First-principles data

B1 TiC, -1% uniaxial deformation along [111] | PBEsol+DMFT | long-time d-shell moment in the paramagnet (maximum over sites): 0.049 μ_B | max. d-shell μ_inst: 1.485 μ_B | m*/m_band: 1.035
VMo2TaS8 (Pmm2) | PBEsol+DMFT | long-time d-shell moment in the paramagnet (maximum over sites): 0.273 μ_B | max. d-shell μ_inst: 1.796 μ_B | m*/m_band: 1.157